Calculated properties

Np₂BiRb₃O₉ (#164) | r²SCAN+U | volume: 16.3 Å³ per atom